Simulation summary

RPBE//r2SCAN+rVV10 predicts that the ligand transfer F* + AlH(CH3)2 → H* + AlF(CH3)2, which hands H to a top Li atom (originally bonded to 5 F) on LiF (100) surface (1.18 nm² cell) (remark: r2SCAN+rVV10 missed its lab check on barriers; no saddle was found; the ligand ends on another atom) has an activation barrier (from the adsorbed state) of 1.04 eV. PBEsol predicts that Ir(111)-supported Sb6 cluster (lowest form found, unreacted with the surface) (remark: the same calculation in r2SCAN+rVV10 missed its lab check; a larger cell may hold a lower, longer shape) has a binding energy per atom against isolated adatoms (positive if bound) of -0.23 eV, an energy to detach one atom as an isolated adatom of -0.66 eV, a binding energy per atom against free atoms (positive if bound) of 4.73 eV, an energy to split into adsorbed clusters of 4 and 2 atoms of -0.86 eV and an energy to split into adsorbed clusters of 3 and 3 atoms of -0.94 eV.